At the r2SCAN+rVV10 level, a surface Ti atom (bonded to 8 Si, and to C and Co of the adsorbate; 0.1 Å below the adsorbate-free surface's top heavy atom) beside reacted Co(CO)3(NO) (split into C3CoO3 (on Si and Ti), N (on Si and Ti) and O (on Si and Ti)) on pristine (001) facet of C54-type TiSi2 (adsorbed at an areal density of 0.64/nm²) (remark: the thin slab distorts; the surface is metastable, as it has a lower form; other products may be lower) shows a Ti-Si bond length (min) of 2.54 Å, a longest Ti–Si bond of 2.92 Å, a Ti–C(ads) bond length of 2.74 Å and a Ti–Co(ads) bond length of 2.77 Å.